First-principles data

* monoclinic HfMo<sub>2</sub>O<sub>8</sub> in C2/c, biaxially strained by -2% in the (001) plane: HSE06 computed bandgap 4.47 eV
* monoclinic Ti<sub>5</sub>Te in C2/m, using the Zr<sub>5</sub>Te cell parameters: r2SCAN computed bandgap 0.00 eV
* rhombohedral ordered In<sub>0.4</sub>Ga<sub>0.6</sub>As<sub>0.4</sub>Sb<sub>0.6</sub> in R3m, biaxially strained by -0.5% in the (10-10) plane: r2SCAN (10-10) out-of-plane strain 0.417 %
* trigonal Cu<sub>2</sub>Al in P-3m1: HSE06 computed bandgap 0.00 eV
* orthorhombic KNbS<sub>3</sub> in Amm2: TASK m<sub>h</sub>* (harmonic average over directions) 0.582 m0
* Mo6PtAl in Pm-3: PET-OMAD-S (machine-learned potential) (remark: without LO-TO splitting) ω<sub>max</sub>(Γ) 344 cm⁻¹
* monoclinic ordered CaZn<sub>1.5</sub>Cd<sub>0.5</sub>GaAl in C2: PBEsol atomic volume 19.4 A^3/atom
* TiNiZnIn in F-43m: r2SCAN softest optical mode frequency at q = 0 (negative if unstable) 124.7 cm⁻¹
* tetragonal MgBeSi<sub>2</sub>As<sub>4</sub> in I-4: r2SCAN m<sub>h</sub>* (harmonic average over directions) 0.270 m0, G<sub>VRH</sub> 43.73 GPa, polycrystalline Young's modulus (Hill) 109.6 GPa, single-crystal elastic constant C11 115.2 GPa, single-crystal elastic constant C12 50.75 GPa
* triclinic K<sub>3</sub>ZnF<sub>6</sub> in P-1, biaxially strained by +3% in the (001) plane: HSE03 E(ε) − E(0) 1.608 meV per atom, average in-plane normal stress (+ tensile, − compressive) 0.385 GPa
* Ba2SrO3 in Immm, +3% uniaxial strain along [010], other dimensions held: PBEsol softest optical mode frequency at q = 0 (negative if unstable) -78.54 cm⁻¹, mean electronic dielectric constant ε<sub>∞</sub> 4.158, long-wavelength index of refraction (isotropic average) 2.039
* tetragonal AgMn<sub>2</sub>InTe<sub>4</sub> in I-42m, biaxially strained by -0.75% in the (001) plane: r2SCAN atomic volume 32.5 A^3/atom